First-principles data

formula; system; method; remark; segregation energy, E_seg = E(segregated) − E(most stable site in bulk Mo) [eV]
bcc Mo asymmetric Σ75 (3 4̄ 0)/(2 1̄1 10) GB, 52.2° misorientation, with interstitial S; MLIP stability rank 49/93 (rank 1 most stable), solute coverage 0.67 atoms/nm²; r²SCAN; not checked against measurements; -0.74